Simulation summary

Compound  Symmetry  System  Method  Result
LaInGa  P-6m2  (10-10) plane strained biaxially by +1.5%, remaining dimensions unchanged  PBEsol  density of states N(E) averaged over approximately E_F ± 0.2 eV 0.557 states/eV per atom; average band velocity magnitude at E_F 4.956 10⁵ m/s; elastic strain energy 4.817 meV/atom; mean in-plane stress (negative in compression) 2.096 GPa
PbBi2SnO6  R3  -  HSE06@PBE  theoretical band gap E_g 3.18 eV
beta-nickel monoaluminide  -  +1.6% (111) biaxial strain  PBE  density of states N(E) averaged over approximately E_F ± 0.2 eV 0.425 states/eV per atom; average band velocity magnitude at E_F 7.180 10⁵ m/s; elastic strain energy 6.628 meV/atom; mean in-plane stress (negative in compression) 5.343 GPa
AlPS4  I222  +0.8% biaxial strain in the (001) plane  r²SCAN+D3(BJ)  maximum distance from S to its first-shell neighbors 2.254 Å; strain component in the direction normal to (001) -0.971 %